Simulation summary

Crystal & Space group & Method & Remark & Na2IrO3–Na2RuO3 mixing energy (C2/m endmembers as reference) [meV/atom] \\
\hline
Na4RuIrO6 & C2 & MS2 & doubtful: it includes the strain energy of another functional's geometry & -5.571 \\